{"compound": "orthorhombic Ir3Mg", "space_group": "Imm2", "method": "hybrid DFT (HSE06)", "volume [Å³ per atom]": 14}
{"compound": "tetragonal GaAu3Mg4", "space_group": "P4/mmm", "method": "hybrid DFT (HSE06)", "density of states within about 0.2 eV of the Fermi level [states/eV per atom]": 0.287}
{"compound": "tetragonal PdCa2H4", "space_group": "I4/mmm", "method": "vdW-DF-cx", "bulk modulus [GPa]": 52}
{"compound": "cubic Ni6Y2B", "space_group": "Fm-3m", "method": "HSEsol", "density of states within about 0.2 eV of the Fermi level [states/eV per atom]": 0.660}
{"compound": "wurtzite magnesium selenide", "system": "+0.75% [1-100] uniaxial strain", "method": "PET-OMat-S+D3(BJ) (machine-learned potential)", "energy relative to the unstrained cell [meV/atom]": 0.167, "uniaxial stress, positive in tension [GPa]": 0.290}
{"compound": "monoclinic SbNTe", "space_group": "P2_1/c", "system": "under biaxial strain of +1% in the (001) plane", "method": "PET-OMat-S+D3(BJ) (machine-learned potential)", "remark": "doubtful: it relaxed to a cell whose proportions differ from the given one's by over 8%; without LO-TO splitting", "highest zone-center phonon [cm⁻¹]": 2406}
{"compound": "monoclinic Fe2MnS4", "space_group": "C2/m", "method": "DFT (r2SCAN)", "remark": "doubtful: it relaxed to a cell whose proportions differ from the given one's by over 8%", "density of states within about 0.4 eV of the Fermi level [states/eV per atom]": 0.367, "spin polarisation near the Fermi level [%]": 4.30, "largest spin moment on one atom [μB]": 4.055}
{"compound": "hexagonal V2GeC", "space_group": "P6_3/mmc", "method": "DFT (r2SCAN)", "volume [Å³ per atom]": 12}